Computed values

compound  symmetry  theory  calculated band gap [eV]
Ga3Al2N2Sb2P  Cm  HSE06  0.0